Computed values

Task: estimate the r²SCAN result for La2Nb2O5S2 [I4/mmm].
Answer: main component V_zz of the EFG tensor at La 3.53 ×10²¹ V/m², La quadrupolar asymmetry parameter η_Q 0.00, modulus of the lanthanum nuclear quadrupole coupling e²Qq/h 17.6 MHz, max. NQR freq. (La) 3.77 MHz, main component V_zz of the EFG tensor at Nb 3.87 ×10²¹ V/m² and Nb quadrupolar asymmetry parameter η_Q 0.00

Q: What does r²SCAN give for tetragonal Cu₄Mg₈Y [I4/mmm, no. 139]?
A: The main component V_zz of the EFG tensor at Y is -0.34 ×10²¹ V/m², the Y quadrupolar asymmetry parameter η_Q is 0.00, the main component V_zz of the EFG tensor at Cu is 2.07 ×10²¹ V/m², the Cu quadrupolar asymmetry parameter η_Q is 0.99, the modulus of the copper nuclear quadrupole coupling e²Qq/h is 11.0 MHz and the max. NQR freq. (Cu) is 6.34 MHz.

Task: estimate the r²SCAN result for tetragonal BiIn₂Mg₉ [P4/mmm, no. 123].
Answer: main component V_zz of the EFG tensor at In -1.39 ×10²¹ V/m², In quadrupolar asymmetry parameter η_Q 0.00, modulus of the indium nuclear quadrupole coupling e²Qq/h 26.0 MHz, max. NQR freq. (In) 4.33 MHz, main component V_zz of the EFG tensor at Bi 3.70 ×10²¹ V/m² and Bi quadrupolar asymmetry parameter η_Q 0.00

Q: What does r²SCAN give for tetragonal RhRuY₂ [P4/mmm, no. 123]?
A: The main component V_zz of the EFG tensor at Y is 0.70 ×10²¹ V/m², the Y quadrupolar asymmetry parameter η_Q is 0.17, the main component V_zz of the EFG tensor at Ru is -2.04 ×10²¹ V/m², the Ru quadrupolar asymmetry parameter η_Q is 0.00, the modulus of the ruthenium nuclear quadrupole coupling e²Qq/h is 22.6 MHz and the max. NQR freq. (Ru) is 6.79 MHz.

Task: estimate the r²SCAN result for tetragonal GeLaNi₂P [I4mm, no. 107].
Answer: main component V_zz of the EFG tensor at P 5.59 ×10²¹ V/m² and P quadrupolar asymmetry parameter η_Q 0.00

Task: estimate the r2SCAN+rVV10 result for SrAsS3 [P21/c].
Answer: main component V_zz of the EFG tensor at Sr -2.62 ×10²¹ V/m², Sr quadrupolar asymmetry parameter η_Q 0.14, modulus of the strontium nuclear quadrupole coupling e²Qq/h 19.3 MHz, max. NQR freq. (Sr) 3.21 MHz, main component V_zz of the EFG tensor at As 1.32 ×10²¹ V/m² and As quadrupolar asymmetry parameter η_Q 0.73

Task: estimate the r²SCAN result for orthorhombic BS₃Zr₄ [Cmmm, no. 65].
Answer: main component V_zz of the EFG tensor at B 0.21 ×10²¹ V/m², B quadrupolar asymmetry parameter η_Q 0.79, modulus of the boron nuclear quadrupole coupling e²Qq/h 0.204 MHz and max. NQR freq. (B) 0.112 MHz

Task: estimate the r²SCAN result for tetragonal Ge₂Rh₅Sc₂Sn [P4/mbm, no. 127].
Answer: main component V_zz of the EFG tensor at Ge -5.37 ×10²¹ V/m², Ge quadrupolar asymmetry parameter η_Q 0.01, modulus of the germanium nuclear quadrupole coupling e²Qq/h 25.4 MHz and max. NQR freq. (Ge) 4.24 MHz

Task: estimate the r2SCAN+U result for paramontroseite VO2 [Pnma].
Answer: main component V_zz of the EFG tensor at V 3.27 ×10²¹ V/m², V quadrupolar asymmetry parameter η_Q 0.16, modulus of the vanadium nuclear quadrupole coupling e²Qq/h 4.11 MHz and max. NQR freq. (V) 0.878 MHz

Q: What does r2SCAN+rVV10 give for Rb3Sc3ZrSe8 [R-3m]?
A: The main component V_zz of the EFG tensor at Rb is -6.71 ×10²¹ V/m², the Rb quadrupolar asymmetry parameter η_Q is 0.56, the modulus of the rubidium nuclear quadrupole coupling e²Qq/h is 21.6 MHz, the max. NQR freq. (Rb) is 11.4 MHz, the main component V_zz of the EFG tensor at Sc is -0.34 ×10²¹ V/m² and the Sc quadrupolar asymmetry parameter η_Q is 0.92.

Task: estimate the r2SCAN+U result for triclinic Cr₂O₁₄P₄Sr [P1̄, no. 2].
Answer: main component V_zz of the EFG tensor at Sr 10.7 ×10²¹ V/m², Sr quadrupolar asymmetry parameter η_Q 0.88, modulus of the strontium nuclear quadrupole coupling e²Qq/h 78.6 MHz and max. NQR freq. (Sr) 12.2 MHz

Task: estimate the r2SCAN+rVV10 result for trigonal Cl₆CsNaPb [P312, no. 149].
Answer: main component V_zz of the EFG tensor at Cs -5.06 ×10²¹ V/m², Cs quadrupolar asymmetry parameter η_Q 0.00, modulus of the cesium nuclear quadrupole coupling e²Qq/h 0.419 MHz, max. NQR freq. (Cs) 0.090 MHz, main component V_zz of the EFG tensor at Na 0.23 ×10²¹ V/m² and Na quadrupolar asymmetry parameter η_Q 0.00

Task: estimate the r2SCAN+rVV10 result for orthorhombic NbSe₂Te₆W₃ [Pmm2, no. 25].
Answer: main component V_zz of the EFG tensor at Nb -6.83 ×10²¹ V/m², Nb quadrupolar asymmetry parameter η_Q 0.87, modulus of the niobium nuclear quadrupole coupling e²Qq/h 52.8 MHz, max. NQR freq. (Nb) 8.24 MHz, main component V_zz of the EFG tensor at Se -10.5 ×10²¹ V/m² and Se quadrupolar asymmetry parameter η_Q 0.44

Q: What does r²SCAN give for tetragonal CeOSbZn [P4/nmm, no. 129]?
A: The main component V_zz of the EFG tensor at Zn is -1.12 ×10²¹ V/m², the Zn quadrupolar asymmetry parameter η_Q is 0.18, the modulus of the zinc nuclear quadrupole coupling e²Qq/h is 3.32 MHz, the max. NQR freq. (Zn) is 0.989 MHz, the main component V_zz of the EFG tensor at Sb is 3.51 ×10²¹ V/m² and the Sb quadrupolar asymmetry parameter η_Q is 0.01.

Q: What does r²SCAN give for tetragonal B₄CsH₁₆Y [I4₁/a, no. 88]?
A: The main component V_zz of the EFG tensor at Cs is -2.77 ×10²¹ V/m², the Cs quadrupolar asymmetry parameter η_Q is 0.00, the modulus of the cesium nuclear quadrupole coupling e²Qq/h is 0.230 MHz, the max. NQR freq. (Cs) is 0.049 MHz, the main component V_zz of the EFG tensor at Y is 2.12 ×10²¹ V/m² and the Y quadrupolar asymmetry parameter η_Q is 0.00.

Q: What does r²SCAN give for tetragonal La₂Pd₂Sr [P4/mbm, no. 127]?
A: The main component V_zz of the EFG tensor at Sr is 2.98 ×10²¹ V/m², the Sr quadrupolar asymmetry parameter η_Q is 0.00, the modulus of the strontium nuclear quadrupole coupling e²Qq/h is 22.0 MHz, the max. NQR freq. (Sr) is 3.66 MHz, the main component V_zz of the EFG tensor at La is 8.64 ×10²¹ V/m² and the La quadrupolar asymmetry parameter η_Q is 0.23.